* Ni3PtSi4Ge4 (I4/mmm): HSE06 (remark: doubtful: it includes the strain energy of another functional's geometry) excess enthalpy over a mechanical mixture of P4/mmm NiSiGe and P4/mmm PtSiGe 7.762 meV/atom